h-BN [#194], C(N)-Be(B) associate, at the measured lattice, charge 0, spin 1, about C2v symmetry, nucleus: B with 3 N at 1.41 to 1.47 Å, 3.05 Å from the atom with the most spin, mean of 2 alike | DD-PBE0 on HSE06 geometries (remark: the ground state is unsure) | isotropic ¹¹B hyperfine coupling a: -1.67 MHz | axial ¹¹B hyperfine coupling b (A∥ = a + 2b): 0.55 MHz | quadrupole coupling eQVzz/h of ¹¹B: 3.78 MHz | net spin on the atom (in its Voronoi cell): 0.004 electrons